Simulation summary

HfZrZn4 (space group F-43m) | DFT-LDA | density of states within about 0.4 eV of the Fermi level 0.959 states/eV per atom
intermetallic MnPt2Ag (space group P2/m) | r2SCAN meta-GGA | density of states within about 0.4 eV of the Fermi level 0.469 states/eV per atom | largest spin moment on one atom 4.082 μB
intermetallic Pt4ZnIn2Ga (space group Fmm2) | optPBE-vdW | density of states within about 0.4 eV of the Fermi level 0.422 states/eV per atom
InBi4Se7 (space group P-3m1), neutral Bi vacancy (site 1 of 2), 36-atom cell | r2SCAN+D3(BJ) (remark: doubtful: the average over energy may be far from the value at the Fermi level itself, and can even change the other way) | density of states within about 0.4 eV of the Fermi level 0.093 states/eV per atom
hafnium vanadium tin sulfide HfV2SnS8 (space group Pm) | r2SCAN+D3(BJ) | density of states within about 0.4 eV of the Fermi level 0.361 states/eV per atom | spin polarisation near the Fermi level 77.57 % | largest spin moment on one atom 1.241 μB
palladium silver gallium fluoride PdAg2GaF6 (space group P-1) | rev-vdW-DF2 (remark: doubtful: the average over energy may be far from the value at the Fermi level itself, and can even change the other way) | density of states within about 0.4 eV of the Fermi level 0.283 states/eV per atom
strontium niobium oxide Sr4Nb3O10 (space group I4/mmm), Ba incorporated on the Sr sublattice (9-fold site), sublattice concentration 1/8 | r2SCAN+SOC | density of states within about 0.4 eV of the Fermi level 0.257 states/eV per atom
scandium nickel gallium germanide Sc2Ni4GaGe3 (space group P-4m2), Sn incorporated on the Ga sublattice, sublattice concentration 1/4 | r2SCAN+rVV10 | density of states within about 0.4 eV of the Fermi level 0.574 states/eV per atom
L12 PtCu3 | DFT (PBEsol) | density of states within about 0.4 eV of the Fermi level 0.479 states/eV per atom
NbW3MoC5 (space group P3m1), neutral Mo vacancy, 40-atom cell | optB86b-vdW | density of states within about 0.4 eV of the Fermi level 0.316 states/eV per atom
intermetallic La6Ir2PtNi (space group R3), Pd incorporated on the Pt sublattice, sublattice concentration 1/4 | DFT (PBEsol) | density of states within about 0.4 eV of the Fermi level 0.756 states/eV per atom
cubic Laves phase TiCo2 | TPSS | density of states within about 0.4 eV of the Fermi level 1.398 states/eV per atom
L12 VPd3, Pb incorporated on the vanadium sublattice, doped with 25% lead | HSEsol (remark: not the ground state) | density of states within about 0.4 eV of the Fermi level 0.470 states/eV per atom | spin polarisation near the Fermi level 42.87 % | net spin moment of the cell 5.679 μB | largest spin moment on one atom 2.038 μB
zirconium manganese antimonide Zr5MnSb3 (space group P6_3/mcm), Nb incorporated on the Zr sublattice (8-fold site), sublattice concentration 1/20 | r2SCAN+rVV10 | density of states within about 0.4 eV of the Fermi level 0.657 states/eV per atom | spin polarisation near the Fermi level -9.64 % | net spin moment of the cell 11.45 μB | largest spin moment on one atom 3.537 μB
BaPtGaSn2 (space group I4mm), Eu substituting for Ba, 1 in 5 | r2SCAN meta-GGA | density of states within about 0.4 eV of the Fermi level 0.511 states/eV per atom | spin polarisation near the Fermi level 34.39 % | net spin moment of the cell 6.879 μB | largest spin moment on one atom 6.912 μB
barium scandium palladium antimonide Ba2ScPd4Sb3 (space group P-4m2), neutral Ba vacancy, 30 atoms per supercell | vdW-DF3-opt1 | density of states within about 0.4 eV of the Fermi level 0.590 states/eV per atom
HfWN (space group P3m1), neutral W-on-Hf antisite, 27-atom cell | HSE06 hybrid DFT | density of states within about 0.4 eV of the Fermi level 0.292 states/eV per atom
V3AsN (space group Cmcm) | r2SCAN meta-GGA | density of states within about 0.4 eV of the Fermi level 0.835 states/eV per atom
Nb2WMoSe8 (space group P1) | r2SCAN-L | density of states within about 0.4 eV of the Fermi level 0.520 states/eV per atom
yttrium titanium germanide YTiGe (space group I4/mmm) | r2SCAN meta-GGA | density of states within about 0.4 eV of the Fermi level 0.522 states/eV per atom | spin polarisation near the Fermi level 27.53 % | largest spin moment on one atom 1.098 μB
scandium indium oxide Sc3InO2 (space group Pmmn), neutral O vacancy, 24 atoms per supercell | HISS+SOC | density of states within about 0.4 eV of the Fermi level 0.281 states/eV per atom
intermetallic Pd6CuGa (space group P4/mmm), neutral Cu vacancy, 32 atoms per supercell | DFT (PBEsol) | density of states within about 0.4 eV of the Fermi level 0.929 states/eV per atom
yttrium vanadium oxide Y2V2O7 (space group Fd-3m) | HSE06 hybrid DFT | density of states within about 0.4 eV of the Fermi level 0.000 states/eV per atom | largest spin moment on one atom 0.890 μB
U3As4 (space group I-43d) | rVV10 | density of states within about 0.4 eV of the Fermi level 1.674 states/eV per atom | spin polarisation near the Fermi level 79.57 % | largest spin moment on one atom 1.758 μB [expt.: ordered moment 1.71 μB (Th3P4 type, for U)]